Crystal; System; Theory; Remark; Result
pristine α-Al2O3(0001); ordered monolayer of the phosphonic acid C8H19O3P (R-PO(OH)2 → RPO3H* + H*, R = octyl, H* on a surface anion), grafting density 5.11 molecules/nm², 1 per simulation cell; r2SCAN+rVV10 on rev-vdW-DF2 geometries; "this kind of calculation missed its lab check; such changes were mostly too negative; protons moved, so the layer isn't quite the equation's product; includes a rearrangement of the surface"; change in work function on coating (the step in the vacuum level, with no band bending) -0.08 eV
bare W(110) surface; ordered monolayer of the sulfonic acid C12H26O3S (R-SO3H → RSO3* + ½ H2, R = dodecyl), grafting density 4.04 molecules/nm², 2 per simulation cell; r2SCAN+rVV10 on rev-vdW-DF2 geometries; "this kind of calculation missed its lab check; such changes were mostly too negative"; change in work function on coating -3.42 eV
bare Ru(0001) surface; ordered monolayer of the phosphonic acid C11H26NO3P (R-PO(OH)2 → RPO3H* + ½ H2, R = 11-aminoundecyl), grafting density 3.17 molecules/nm², 1 per simulation cell; BEEF-vdW on rev-vdW-DF2 geometries; "this kind of calculation missed its lab check; such changes were mostly too negative"; change in work function on coating -2.43 eV
bare Ag(111); ordered monolayer of the thiol C8H18S (R-SH → RS* + ½ H2, R = octyl), 5.56 molecules per nm², 2 per cell; r2SCAN+rVV10 on rev-vdW-DF2 geometries; "this kind of calculation missed its lab check; without the metal adatoms that real thiolates bind; such changes were mostly too negative"; change in work function on coating -0.86 eV
bare Cu(100) surface; ordered monolayer of the phosphonic acid C12H27O3P (R-PO(OH)2 → RPO3* + H2, R = dodecyl), grafting density 5.26 molecules/nm², 2 per simulation cell; r2SCAN+rVV10 on rev-vdW-DF2 geometries; "this kind of calculation missed its lab check; such changes were mostly too negative"; change in work function on coating 0.45 eV
bare Co(0001) surface; ordered monolayer of the phosphonic acid C11H25O3P (R-PO(OH)2 → RPO3H* + ½ H2, R = undecyl), grafting density 4.76 molecules/nm², 1 per simulation cell; rev-vdW-DF2; "this kind of calculation missed its lab check; such changes were mostly too negative"; change in work function on coating -1.74 eV
bare rutile TiO2(110); ordered monolayer of the thiol C8H18S (R-SH → RS* + H*, R = octyl, H* on a surface anion), grafting density 3.49 molecules/nm², 2 per simulation cell; r2SCAN+rVV10 on rev-vdW-DF2 geometries; "this kind of calculation missed its lab check; sensitive to the slab's thickness; such changes were mostly too negative; protons moved, so the layer isn't quite the equation's product"; change in work function on coating (the step in the vacuum level, with no band bending) -1.16 eV
hydroxylated α-quartz SiO2(0001) (9.7 geminal silanols/nm²); ordered monolayer of the silanetriol C4H12O3Si (O-H* + R-Si(OH)3 → O-Si(OH)2R* + H2O, R = butyl), grafting density 4.87 molecules/nm², 1 per simulation cell; r2SCAN+rVV10 on rev-vdW-DF2 geometries; "this kind of calculation missed its lab check; such changes were mostly too negative; the silanes aren't cross-linked; includes a rearrangement of the surface"; change in work function on coating (the step in the vacuum level, with no band bending) -1.42 eV
Si(111), with one H on each top Si atom; ordered monolayer of the alkene C14H28 (Si-H* + R-CH=CH2 → Si-CH2CH2R*, R = dodecyl), 3.13 molecules per nm², 2 per cell; optB88-vdW on rev-vdW-DF2 geometries; "this kind of calculation missed its lab check; such changes were mostly too negative"; change in work function on coating (the step in the vacuum level, with no band bending) -0.67 eV
HfO2(-111) (monoclinic, clean surface); ordered monolayer of the sulfonic acid C8H18O3S (R-SO3H → RSO3* + H*, R = octyl, H* on a surface anion), grafting density 2.29 molecules/nm², 1 per simulation cell; r2SCAN+rVV10 on rev-vdW-DF2 geometries; "this kind of calculation missed its lab check; such changes were mostly too negative"; change in work function on coating (the step in the vacuum level, with no band bending) -1.33 eV
bare Mo(110) surface; ordered monolayer of the phosphonic acid C8H19O3P (R-PO(OH)2 → RPO3* + H2, R = octyl), grafting density 4.77 molecules/nm², 1 per simulation cell; optB88-vdW on rev-vdW-DF2 geometries; "this kind of calculation missed its lab check; such changes were mostly too negative; noisy by about 0.05 eV"; change in work function on coating -1.25 eV
bare Cu2O(111); ordered monolayer of the sulfonic acid C8H18O3S (R-SO3H → RSO3* + H*, R = octyl, H* on a surface anion), 3.23 molecules per nm², 1 per cell; r2SCAN+rVV10 on rev-vdW-DF2 geometries; "this kind of calculation missed its lab check; such changes were mostly too negative; a non-stoichiometric surface may be more stable; includes a rearrangement of the surface"; change in work function on coating (the step in the vacuum level, with no band bending) -0.80 eV